Calculated properties

## Bi1 Ta1 Ti2 Zr4 (Amm2, no. 38)
PBEsol results
lowest optical phonon at the zone centre (negative if imaginary): 65.84 cm⁻¹

## Al1 O8 Ta2 Ti1 (I4̄, no. 82)
SevenNet-l3i5 (machine-learned potential) results
lowest optical phonon at the zone centre (negative if imaginary): 78.70 cm⁻¹

## Cu1 Na5 O2 Te1 (P4/mmm, no. 123)
MACE-MPA-0 (machine-learned potential) results
lowest optical phonon at the zone centre (negative if imaginary): 88.09 cm⁻¹

## Co1 Mn5 Pt6 (Cmmm, no. 65)
PET-OMat-S (machine-learned potential) results
lowest optical phonon at the zone centre (negative if imaginary): 72.70 cm⁻¹

## Al1 Eu2 Zn7 (P4̄m2, no. 115)
SevenNet-0 (machine-learned potential) results
lowest optical phonon at the zone centre (negative if imaginary): 40.15 cm⁻¹

## Cd2 S1 Sn1 Te2 (P3̄m1, no. 164)
PET-OMat-S (machine-learned potential) results
lowest optical phonon at the zone centre (negative if imaginary): -53.32 cm⁻¹

## Ag4 Cd1 Sc5 (P4/mmm, no. 123)
MACE-MPA-0 (machine-learned potential) results
lowest optical phonon at the zone centre (negative if imaginary): 48.79 cm⁻¹

## Ba1 Nb1 P2 (R3̄m, no. 166)
HSE06 results
lowest optical phonon at the zone centre (negative if imaginary): 88.81 cm⁻¹

## Co2 Mo1 Ta1 (P2₁/m, no. 11)
MACE-MPA-0 (machine-learned potential) results
lowest optical phonon at the zone centre (negative if imaginary): 82.60 cm⁻¹

## Al5 Cu1 Ir1 Ti1 (P3m1, no. 156)
PET-OMat-S (machine-learned potential) results
lowest optical phonon at the zone centre (negative if imaginary): 85.75 cm⁻¹

## LuZr8 (P6/mmm)
MACE-MPA-0 (machine-learned potential) results
lowest optical phonon at the zone centre (negative if imaginary): 59.89 cm⁻¹

## C₁₆H₆N₄O₄ (P2₁, no. 4), external pressure of 4.5 GPa
HSE06+D3(BJ) results
lowest optical phonon at the zone centre (negative if imaginary): 42.22 cm⁻¹

## Cd1 Mg1 O6 Zn4 (Cm, no. 8)
MACE-MPA-0 (machine-learned potential) results
lowest optical phonon at the zone centre (negative if imaginary): 84.65 cm⁻¹

## O2 Pd1 Rb2 (Immm, no. 71)
PBEsol results
lowest optical phonon at the zone centre (negative if imaginary): 64.89 cm⁻¹
mean electronic relative permittivity: 4.638
long-wavelength refractive index (mean over directions): 2.154

## Co2 Li1 Sc4 (R3̄m, no. 166)
r2SCAN results
remark: doubtful: it relaxed to a cell whose proportions differ from the given one's by over 8%
lowest optical phonon at the zone centre (negative if imaginary): 119.1 cm⁻¹

## ordered Hg₀.₄Zn₀.₆S₀.₄Te₀.₆ (R3m, no. 160)
MACE-MPA-0 (machine-learned potential) results
lowest optical phonon at the zone centre (negative if imaginary): 19.76 cm⁻¹